Simulation summary

| compound | theory | relative total energy (Cc phase taken as zero) [meV atom⁻¹] |
|---|---|---|
| rutile stannic oxide | DFT (PBEsol) | -433.4 |